Benchmark for Cr3IrN (Pm-3m)

Lattice constant a: calculated: DFT-PBEsol 3.77 Å | lab: 3.843 Å (cubic antiperovskite)